First-principles data

the interface between Zr(0001) and B-terminated Mo2B(001) was studied in r2SCAN+rVV10 (remark: this method failed its lab check), where its reversible work per unit area to separate the interface into two free surfaces equals 4.65 J m-2, its W_adh (upper limit 2 × metal surface energy) equals 3.90 J m-2 and its wetting angle θ equals 0 deg. Within r2SCAN+rVV10, the interface between Pd(001) and VB(111) is found to have a reversible work per unit area to separate the interface into two free surfaces of 4.30 J m-2, a W_adh (upper limit 2 × metal surface energy) of 4.20 J m-2, a wetting angle θ of 0 deg and an interface distance d_int of 1.59 Å.